Computed values

Compound  Case  Functional  Remark  Result
atomic H adsorbed on fluorinated monoclinic ZrO2(-111), with 18.0 F per nm²  surface concentration 0.75E14 cm-2  r2SCAN+rVV10  the surface is metastable, as it has a lower form; a bond of the surface opens  adsorbate net charge from Bader analysis 0.76 e; adsorption-induced vacuum level shift -0.20 eV; magnitude of the net Hirshfeld spin moment on the adsorbate 0.00 μB
Ir(MeCp)(chd) adsorbed on Ir(111) precovered with 7.4 O per nm²  1.61 nm² cell, chd: 1,3-cyclohexadiene  rev-vdW-DF2  an adsorbed state may be short-lived  q_ads (Bader) 0.50 e; work-function difference between the surface with and without the adsorbate -1.72 eV; highest harmonic vibrational frequency of the adsorbate 3145 cm-1
SiI2CH2CHCH2 adsorbed on Co/Si-terminated CoSi(100)  -  rev-vdW-DF2  a pose with a barely broken bond is lower; some starts fell apart, so it may be short-lived  q_ads (Bader) -0.23 e; ΔΦ upon adsorption (1 adsorbate per 1.17 nm²) 0.08 eV; highest harmonic vibrational frequency of the adsorbate 3072 cm-1
OH adsorbed on dried amorphous SiO2, with strained, exposed Si and 1.4 free OH per nm²  associative (non-dissociative) adsorption at 0.69 nm⁻²  r2SCAN+rVV10  one small patch, and a learned potential made the glass; the surface is metastable, as it has a lower form  adsorbate net charge from Bader analysis -0.82 e; adsorption-induced vacuum level shift 0.10 eV; magnitude of the net Hirshfeld spin moment on the adsorbate 0.00 μB